WC gives silicon (Si) (space group C2/m) (under biaxial strain of +2.4% in the (010) plane) a hole conductivity effective mass (directional harmonic mean) of 0.249 m₀. When unstrained Si (phase not stated) is measured, the hole mass is 0.16 m_e (lowest hole mass).